First-principles data

## GaAs(110) on BaSe(100)
r²SCAN+rVV10 results
work of separation: 0.340 J/m^2
minimum atom–atom distance between film and substrate: 2.50 Å
interface dipole barrier: 1.14 eV

## BaHI(001) on ScAlO3(100)
r²SCAN+rVV10 results
work of separation: 0.719 J/m^2
minimum atom–atom distance between film and substrate: 2.81 Å
interface dipole barrier: 0.495 eV

## NiTe2/1L-MoSSe (Se side down) junction
r²SCAN+rVV10 results
work of separation without relaxation: 0.299 J/m^2
equilibrium interlayer distance d_eq: 3.54 Å
WF of the contact: 4.65 eV
vacuum-level shift ΔE_vac upon sheet adsorption: 0.679 eV

## Ca4As2O(001) on Bi2Te2Se(0001)
r²SCAN+rVV10 results
work of separation: 0.430 J/m^2
minimum atom–atom distance between film and substrate: 3.19 Å
interface dipole barrier: -0.646 eV

## I41/amd YSi2(103) on Cmm2 V2MoO8(100)
r²SCAN+rVV10 results
remark: this method failed a lab check: work of separation
work of separation: 1.64 J/m^2

## Na2Cd3F8 [R-3m]
HSE06 hybrid DFT results
calculated smallest direct band-gap energy E_g,dir: 5.71 eV

## InP0.6875As0.3125/Al0.3125In0.6875As interface, pseudomorphic on GaSb(110)
HSE06 + spin-orbit coupling results
conduction band offset (Al0.3125In0.6875As relative to InP0.6875As0.3125): 0.0970 eV
valence band offset (InP0.6875As0.3125 relative to Al0.3125In0.6875As): -0.124 eV
calculated band gap of InP0.6875As0.3125: 0.606 eV
calculated band gap of Al0.3125In0.6875As: 0.580 eV

## PtSi(011) contact on Au2O3(010)
r²SCAN+rVV10 with HSE06 band edges results
remark: this method failed a lab check: a barrier's change between two metals on one substrate
n-type barrier height: 1.23 eV
p-type barrier height: 1.27 eV

## YF3(010)/cubic ZrO2(110) junction
r²SCAN+rVV10 with HSE06 band edges results
valence band offset (YF3 relative to ZrO2): -3.44 eV
conduction band offset (YF3 relative to ZrO2): 1.88 eV

## Mg(0001) on tetragonal MoO2(101)
r²SCAN+rVV10 results
work of separation: 1.73 J/m^2
minimum atom–atom distance between film and substrate: 1.96 Å

## ZrB12(110) on ScPtSb(110)
r²SCAN+rVV10 results
remark: this method failed a lab check: work of separation
work of separation: 2.53 J/m^2

## YSb/GaSb(110) stack
r2SCAN meta-GGA results
interface energy: 0.628 J/m^2

## P42/mnm IrO2(110) on P4mm PbTiO3(100)
r²SCAN+rVV10 results
minimum atom–atom distance between film and substrate: 1.88 Å
interface dipole barrier: 1.17 eV

## BaCu2S2(001) on rhombohedral Al2O3(0001)
r²SCAN+rVV10 results
work of separation: 1.34 J/m^2
minimum atom–atom distance between film and substrate: 2.29 Å
interface dipole barrier: -0.510 eV

## Pd(111) on TiO2(101) [I41/amd], lattice match 2
r²SCAN+rVV10 results
remark: this method failed a lab check: work of separation
work of separation: 0.992 J/m^2

## hexagonal CdS(10-10)/CsO(011) junction
r²SCAN+rVV10 with HSE06 band edges results
valence band offset (CdS relative to CsO): -1.73 eV
conduction band offset (CdS relative to CsO): -2.77 eV

## SrBi2O4(100)/Cu3TaS4(110) junction
r²SCAN+rVV10 with HSE06 band edges results
valence band offset (SrBi2O4 relative to Cu3TaS4): -1.06 eV
conduction band offset (SrBi2O4 relative to Cu3TaS4): -0.372 eV

## Fm-3m YN(100) on P42/mnm SnO2(100), fit 2
r²SCAN+rVV10 with HSE06 band edges results
valence band offset (YN relative to SnO2): 2.81 eV
conduction band offset (YN relative to SnO2): 1.02 eV

## InGaAs2(100) [zincblende (110)] on Ba2PCl(10-14)
r²SCAN+rVV10 results
work of separation: 0.668 J/m^2
minimum atom–atom distance between film and substrate: 2.58 Å
interface dipole barrier: 1.36 eV

## InGaSb2(100) [zincblende (110)] on La3TaO7(001)
r²SCAN+rVV10 results
work of separation: 0.584 J/m^2
minimum atom–atom distance between film and substrate: 2.16 Å
interface dipole barrier: 1.70 eV

## CaNb2O6(100) on ZnAl2Se4(100)
r²SCAN+rVV10 results
work of separation: 0.215 J/m^2
minimum atom–atom distance between film and substrate: 3.06 Å
interface dipole barrier: -0.417 eV

## Ga0.875In0.125As/Al0.8125Ga0.1875As0.5P0.5 interface, pseudomorphic on GaAs(001)
HSE06 + spin-orbit coupling results
conduction band offset (Al0.8125Ga0.1875As0.5P0.5 relative to Ga0.875In0.125As): 0.127 eV
valence band offset (Ga0.875In0.125As relative to Al0.8125Ga0.1875As0.5P0.5): 0.691 eV
calculated band gap of Ga0.875In0.125As: 1.09 eV
calculated band gap of Al0.8125Ga0.1875As0.5P0.5: 1.91 eV

## ZrB12(100) on Cs2Se3(010)
r²SCAN+rVV10 results
minimum atom–atom distance between film and substrate: 2.09 Å
interface dipole barrier: 2.05 eV

## Te(10-10) on PbClF(001)
r²SCAN+rVV10 results
work of separation: 0.216 J/m^2
minimum atom–atom distance between film and substrate: 3.38 Å
interface dipole barrier: -0.0629 eV

## P6/mmm ThNi2(10-11) on P63/mmc MnAs(10-10)
r²SCAN+rVV10 results
work of separation: 2.30 J/m^2
minimum atom–atom distance between film and substrate: 2.32 Å
interfacial contact potential: -1.79 eV

## AlP0.5625As0.4375/GaAs interface, pseudomorphic on GaAs(110)
HSE06 + spin-orbit coupling results
conduction band offset (GaAs relative to AlP0.5625As0.4375): 0.0803 eV
valence band offset (AlP0.5625As0.4375 relative to GaAs): -0.765 eV
calculated band gap of AlP0.5625As0.4375: 1.99 eV
calculated band gap of GaAs: 1.30 eV

## ZnO/Mg0.125Cd0.25Zn0.625O on ZnO(0001)
HSE06 + spin-orbit coupling results
conduction band offset (Mg0.125Cd0.25Zn0.625O relative to ZnO): -0.394 eV
calculated band gap of ZnO: 2.47 eV
calculated band gap of Mg0.125Cd0.25Zn0.625O: 2.05 eV

## CsAgO(101) on B4C(010)
r²SCAN+rVV10 results
minimum atom–atom distance between film and substrate: 1.39 Å
interface dipole barrier: -3.32 eV

## CsS(011) on GaAs(110)
r²SCAN+rVV10 results
work of separation: 0.377 J/m^2
minimum atom–atom distance between film and substrate: 2.63 Å
interface dipole barrier: -2.04 eV

## ZnGeAs2(100) on CaZrO3(010)
r²SCAN+rVV10 results
work of separation: 1.19 J/m^2
minimum atom–atom distance between film and substrate: 1.80 Å
interface dipole barrier: 0.638 eV

## amorphous B0.6Lu0.4O1.5 on GaN
r²SCAN with hybrid band edges results
remark: a learned potential made the glass
hole tunneling barrier: 1.29 eV

## hexagonal MoS2(0001) on Ag2ZnSnS4(001)
r²SCAN+rVV10 results
work of separation: 0.403 J/m^2
minimum atom–atom distance between film and substrate: 2.55 Å
interface dipole barrier: -0.380 eV